With PBEsol, we obtain for SbBN2 (P-4m2, tetragonal) a D_calc of 6.444 g/cm^3, an avg. NN distance r_NN of 1.785 Å, a unit cell dimension a of 2.822 Å, a c-axis length of 5.195 Å and an average distance from the Sb site to its 4 nearest neighbors of 2.300 Å.

With PBEsol, we obtain for Ba3SiO (Imma, orthorhombic) a D_calc of 5.132 g/cm^3, an avg. NN distance r_NN of 2.793 Å, a unit cell dimension a of 7.456 Å, a lattice constant b of 10.61 Å, a c-axis length of 7.463 Å and an average distance from the Ba site to its 2 nearest neighbors of 2.689 Å.

With HSE06, we obtain for Zr4PdPt3Ge4 (P-43m, cubic) a D_calc of 9.649 g/cm^3, an avg. NN distance r_NN of 2.656 Å, a unit cell dimension a of 6.143 Å and an average distance from the Zr site to its 4 nearest neighbors of 2.660 Å.

Calculations on VMo2N3 (R32, rhombohedral) with r2SCAN yield a D_calc of 8.208 g/cm^3, an avg. NN distance r_NN of 2.127 Å, a unit cell dimension a of 4.898 Å, a c-axis length of 8.321 Å, an average bond length from Mo to its 6 closest atoms of 2.147 Å and an average bond length from V to its 6 closest atoms of 2.133 Å.

Calculations on L10 TaIr with r2SCAN yield a D_calc of 19.57 g/cm^3, an avg. NN distance r_NN of 2.796 Å, a unit cell dimension a of 2.869 Å, a c-axis length of 3.848 Å and an average distance from the Ta site to its 12 nearest neighbors of 2.820 Å.

Calculations on Mo4N3 (Cmmm) with r2SCAN yield a D_calc of 9.272 g/cm^3, an avg. NN distance r_NN of 2.147 Å, a unit cell dimension a of 6.072 Å, a lattice constant b of 8.489 Å, a c-axis length of 2.959 Å and a first-shell ⟨d⟩ at the Mo site of 2.179 Å.

Calculations on WNi3Ga2 (P4/mmm) with r2SCAN yield a D_calc of 11.27 g/cm^3, an avg. NN distance r_NN of 2.511 Å, a unit cell dimension a of 2.739 Å, a c-axis length of 9.805 Å and an average distance from the Ga site to its 12 nearest neighbors of 2.573 Å.

With PBEsol, we obtain for Ag4Br3Cl (Amm2) a D_calc of 4.993 g/cm^3, an avg. NN distance r_NN of 2.594 Å, a unit cell dimension a of 4.373 Å, a lattice constant b of 10.53 Å, a c-axis length of 10.21 Å and an average bond length from Cl to its 4 closest atoms of 2.570 Å.

Calculations on CsNaWCl6 (P312, trigonal) with r2SCAN yield a D_calc of 3.005 g/cm^3, an avg. NN distance r_NN of 2.544 Å, a unit cell dimension a of 6.803 Å, a c-axis length of 7.616 Å and an average distance from the W site to its 6 nearest neighbors of 2.377 Å.

Calculations on InGa3Al4Sb8 (R3m, rhombohedral) with r2SCAN yield a D_calc of 4.877 g/cm^3, an avg. NN distance r_NN of 2.673 Å, a unit cell dimension a of 4.391 Å, a c-axis length of 86.02 Å and an average distance from the Sb site to its 4 nearest neighbors of 2.689 Å.

Calculations on Ba4SiGeO8 (Pmn21, orthorhombic) with HSE06 yield a D_calc of 5.586 g/cm^3, an avg. NN distance r_NN of 1.958 Å, a unit cell dimension a of 5.879 Å, a lattice constant b of 7.537 Å, a c-axis length of 10.44 Å and an average bond length from Si to its 4 closest atoms of 1.640 Å.

Calculations on HgPbF6 (R-3, rhombohedral) with PBEsol yield a D_calc of 6.493 g/cm^3, an avg. NN distance r_NN of 2.115 Å, a unit cell dimension a of 5.468 Å, a c-axis length of 15.46 Å and an average distance from the Pb site to its 6 nearest neighbors of 2.091 Å.

With r2SCAN, we obtain for Lu3ScIn4 (I4/mmm, tetragonal) a D_calc of 8.895 g/cm^3, an avg. NN distance r_NN of 3.197 Å, a unit cell dimension a of 6.674 Å, a c-axis length of 8.626 Å, an average bond length from Sc to its 12 closest atoms of 3.243 Å and an average bond length from Lu to its 12 closest atoms of 3.243 Å.

With r2SCAN, we obtain for Fe8In (I4/mmm, tetragonal) a D_calc of 8.097 g/cm^3, an avg. NN distance r_NN of 2.451 Å, a unit cell dimension a of 8.776 Å, a c-axis length of 2.991 Å and an average distance from the In site to its 8 nearest neighbors of 2.663 Å.

Calculations on LaGaSiN (P4/nmm, tetragonal) with r2SCAN yield a D_calc of 5.828 g/cm^3, an avg. NN distance r_NN of 2.066 Å, a unit cell dimension a of 4.189 Å, a c-axis length of 8.143 Å and an average distance from the Ga site to its 4 nearest neighbors of 2.470 Å.

With r2SCAN, we obtain for Mg2InAl3O8 (R-3m, rhombohedral) a D_calc of 4.297 g/cm^3, an avg. NN distance r_NN of 1.947 Å, a unit cell dimension a of 5.800 Å, a c-axis length of 14.82 Å and an average distance from the Mg site to its 4 nearest neighbors of 1.983 Å.

Measurements on SnBr4 (P21/c) find a density of 3.7 g/cm³ (298 K). Calculations on SnBr4 (P-43m, cubic) with HSE06+D3 yield a D_calc of 3.466 g/cm^3, an avg. NN distance r_NN of 2.448 Å, a unit cell dimension a of 5.944 Å and a first-shell ⟨d⟩ at the Br site of 2.448 Å.

With r2SCAN, we obtain for Fr2KH3 (I4/mmm, tetragonal) a D_calc of 4.405 g/cm^3, an avg. NN distance r_NN of 2.952 Å, a unit cell dimension a of 4.447 Å, a c-axis length of 18.61 Å and an average distance from the K site to its 6 nearest neighbors of 3.031 Å.

Calculations on Co3NiV2Si6 (Fmm2) with r2SCAN yield a D_calc of 5.418 g/cm^3, an avg. NN distance r_NN of 2.315 Å, a unit cell dimension a of 7.541 Å, a lattice constant b of 7.559 Å, a c-axis length of 10.88 Å and an average bond length from Co to its 8 closest atoms of 2.321 Å.

Calculations on CaYB4 (P6/mmm, hexagonal) with r2SCAN yield a D_calc of 3.896 g/cm^3, an avg. NN distance r_NN of 2.173 Å, a unit cell dimension a of 3.278 Å, a c-axis length of 7.888 Å and an average distance from the Y site to its 12 nearest neighbors of 2.688 Å.

Calculations on Ru2PdAl2 (Fmm2) with r2SCAN yield a D_calc of 8.802 g/cm^3, an avg. NN distance r_NN of 2.561 Å and an average bond length from Pd to its 14 closest atoms of 2.842 Å.

Calculations on MgCu2SnS4 (P-42m, tetragonal) with r2SCAN yield a D_calc of 4.018 g/cm^3, an avg. NN distance r_NN of 2.343 Å, a unit cell dimension a of 5.518 Å, a c-axis length of 5.406 Å and an average distance from the S site to its 4 nearest neighbors of 2.375 Å.

Calculations on ZrAlGa2 (P4/mmm, tetragonal) with r2SCAN yield a D_calc of 6.295 g/cm^3, an avg. NN distance r_NN of 2.876 Å, a unit cell dimension a of 4.110 Å, a c-axis length of 4.024 Å and an average distance from the Al site to its 12 nearest neighbors of 2.886 Å.

Calculations on Ti4Ta3VMn2 (Amm2, orthorhombic) with PBEsol yield a D_calc of 9.906 g/cm^3, an avg. NN distance r_NN of 2.640 Å, a unit cell dimension a of 4.261 Å, a lattice constant b of 4.262 Å, a c-axis length of 16.53 Å and an average bond length from V to its 14 closest atoms of 2.938 Å.

With r2SCAN, we obtain for K2AgLiTeSe (I212121, orthorhombic) a D_calc of 3.944 g/cm^3, an avg. NN distance r_NN of 2.980 Å, a unit cell dimension a of 6.612 Å, a lattice constant b of 6.649 Å, a c-axis length of 15.31 Å and an average distance from the Ag site to its 4 nearest neighbors of 2.819 Å.

With r2SCAN, we obtain for Nb8Ga (Fmmm, orthorhombic) a D_calc of 8.459 g/cm^3, an avg. NN distance r_NN of 2.815 Å, a unit cell dimension a of 4.613 Å, a lattice constant b of 9.844 Å, a c-axis length of 14.06 Å and an average distance from the Ga site to its 14 nearest neighbors of 3.016 Å.

With r2SCAN, we obtain for C5Ge3Si2 (R3m) a D_calc of 4.816 g/cm^3, an avg. NN distance r_NN of 1.918 Å, a unit cell dimension a of 2.749 Å, a c-axis length of 52.83 Å and an average distance from the C site to its 4 nearest neighbors of 1.711 Å.

Calculations on Cu4SnSb10 (R3m, rhombohedral) with r2SCAN yield a D_calc of 5.516 g/cm^3, an avg. NN distance r_NN of 2.540 Å, a unit cell dimension a of 8.763 Å, a c-axis length of 21.60 Å and a first-shell ⟨d⟩ at the Sb site of 2.718 Å.

Calculations on Y4Ga2O (I4/mmm, tetragonal) with PBEsol yield a D_calc of 5.431 g/cm^3, an avg. NN distance r_NN of 2.575 Å, a unit cell dimension a of 4.496 Å, a c-axis length of 15.46 Å and an average distance from the Ga site to its 9 nearest neighbors of 3.129 Å.

With r2SCAN, we obtain for Mg2InRu3Ir3Sn3 (Imm2, orthorhombic) a D_calc of 12.20 g/cm^3, an avg. NN distance r_NN of 2.718 Å, a unit cell dimension a of 4.476 Å, a lattice constant b of 13.44 Å, a c-axis length of 6.334 Å and an average bond length from Mg to its 8 closest atoms of 2.747 Å.

Calculations on HfAuSn (F-43m, cubic) with r2SCAN yield a D_calc of 12.15 g/cm^3, an avg. NN distance r_NN of 2.799 Å, a unit cell dimension a of 6.465 Å and an average distance from the Au site to its 8 nearest neighbors of 2.799 Å.

Calculations on V2Se5 (C2/c) with PBEsol yield a D_calc of 5.812 g/cm^3, an avg. NN distance r_NN of 2.395 Å, a unit cell dimension a of 15.55 Å, a lattice constant b of 6.077 Å, a c-axis length of 6.201 Å and a ∠(a, c) of the conventional cell of 104.3 °.